Calculated properties

Formula	Case	Method	Remark	Shift of the vacuum level by the adsorbate (relative to the adsorbate-free surface) [eV]
amorphous HfO2 with 6.7 OH per nm²	intact adsorbed Al(NMe2)3, coverage 0.84 per nm²	r2SCAN on r2SCAN+rVV10 geometries	one small patch, and a learned potential made the glass; at best metastable, as a reacted form is lower	-0.16
clean (-111)-oriented monoclinic ZrO2 surface	intact adsorbed XeF2, coverage 0.75 per nm²	r2SCAN on r2SCAN+rVV10 geometries	at best metastable, as a reacted form is lower	-0.29